Simulation summary

Within HSE06 (partly with r2SCAN force constants) + T-matrix and Boltzmann transport, Sn on Al's site in zinc-blende AlP (F-43m) (charge +1, no free-carrier scattering, 1e20 defects/cm³, 300 K, relaxation-time approximation) (remark: the same calculation in r2SCAN missed its lab check on dopants that give free carriers; the defect's scattering is probably a little low) is found to have a vibrational frequency below which modes carry 50% of the phonon heat flux of 3.8 THz and a phonon mean free path (MFP) at which cumulative κ reaches 50% of the total of 76 nm.

An O atom (bonded to 1 Si at 1.68 Å and 2 Al at 1.81 to 1.88 Å; 5.0 Å into the amorphous Al2SiO5 from the interface at the N face (000-1) of GaN) in a stack of GaN(0001) with an overlayer of Al₂SiO₅ was studied in HSE06 ΔSCF (remark: atoms' shifts narrowly missed their lab check; one small model of the interface), where its O 1s binding energy shift relative to the average inside the amorphous Al₂SiO₅ equals 0.62 eV.

Within rev-vdW-DF2//r2SCAN+rVV10, 1,3-dimethylimidazol-2-ylidene adsorbed on methylated a-SiO₂ (SiOCH model) with 2.8 Si-CH₃ and 1.4 OH per nm² (simulation cell cross-section 1.45 nm²) (remark: not checked against measurements; one patch of a glass that a learned potential made; the slab may have a lower form) is found to have an adsorption energy for molecular (undissociated) adsorption, negative if favorable of -1.23 eV.

The recoil ejection of F from the surface of F-modified W(110) (4.7 F nm⁻² added to the bare surface) (F recoil perpendicular to and away from the surface, outermost site, 2 F–W surface bonds, cell area 0.85 nm², 0 K) was studied in r2SCAN molecular dynamics (remark: not checked against measurements), where its estimated final outward KE of ejected F following a recoil of 7.894 eV equals 2.39 eV.

Within r2SCAN+rVV10, 2H-WSe2 (P63/mmc) with P on 1.56% of the Se sites (5.0×10²⁰ cm⁻³) (bulk layered crystal, periodic array of neutral dopants, at the undoped r2SCAN+rVV10 lattice) (remark: not checked against measurements; rough, as the carriers share unlike valleys) is found to have a mean linear strain ε_lin if the fixed-cell constraint were released of -0.143 %, a c-axis lattice strain upon cell relaxation of -0.589 %, an eigenstrain perpendicular to the c axis of 0.080 %, a Δa/a per unit doping concentration of -2.83 Å^3 and a calculated change in Eg due only to the lattice strain from the dopants of -0.029 eV.

Within RPBE//rev-vdW-DF2, CH₃I(ads) on β-Mo₂N(001) (Mo/N-term.) (remark: the same calculation in rev-vdW-DF2 missed its lab check on binding energies) is found to have a harmonic free energy of adsorption at 10 Pa and 200 °C of 0.72 eV, a harmonic free energy of adsorption at 10 Pa and 300 °C of 0.93 eV and a harmonic free energy of adsorption at 10 Pa and 400 °C of 1.15 eV.

Within r2SCAN+rVV10, single-layer In₂Se₃ (α-In₂Se₃ prototype) (at -2% biaxial strain, uniform polarization reversal at fixed lattice, starting with the fourfold metal below and sixfold above, s is the path length over all atoms) (remark: not checked against measurements) is found to have a height of the middle anion above the metals' mean at s = 5.48 Å of -0.40 Å.

Within RPBE//rev-vdW-DF2, the reaction of adsorbed RuCl(CO)₃ with adsorbed AlH₃Cl to form adsorbed RuHCl(CO)₃ and AlH₂Cl on Ru(0001) (remark: this method puts whole depositions too far uphill; a ligand is bound by another atom than usual) is found to have a surface reaction energy ΔE, each adsorbate in its own cell of 0.53 eV.